DFT results

N substituting for C at the (0001) triple Shockley-type stacking fault, (5,3) in Zhdanov notation, in carborundum (space group P63mc) (4H polytype, Zhdanov numbers counted towards the Si face, charge +1, relative to its hexagonal site in the bulk on the polar fault's lower-energy side) was studied in PBEsol on rescaled r²SCAN geometries (VASP) (remark: not checked against measurements; uncertain by about 0.01 eV from the potential step across the fault), where its site energy (0.9 Å from the fault's middle towards the cation face, in cubic stacking) equals 0.236 eV, its site energy (1.6 Å from the fault's middle towards the anion face, in cubic stacking) equals 0.149 eV and its site energy (4.1 Å from the fault's middle towards the anion face, in cubic stacking) equals 0.087 eV.
Pd in an interstitial site at the coherent twin boundary with (111) twin plane in elemental silicon (space group Fd-3m) (charge 0, relative to its lowest site in the bulk) was studied in r²SCAN (VASP) (remark: not checked against measurements), where its site energy (0.0 Å from the fault's middle, beside 8 Si) equals 0.013 eV, its site energy (0.0 Å from the fault's middle, beside 6 Si) equals 0.058 eV, its site energy (1.1 Å from the fault's middle, beside 6 Si) equals -0.073 eV, its site energy (2.9 Å from the fault's middle, beside 4 Si) equals -0.005 eV and its site energy (3.7 Å from the fault's middle, beside 7 Si) equals -0.007 eV.